DFT results

With DFT-r2SCAN, we obtain for neutral V_I in tetragonal silver mercuric iodide (supercell size: 35 atoms) a M_tot per cell of 1 μ_B and a largest local spin magnetic moment μ_spin of 0.257 μ_B.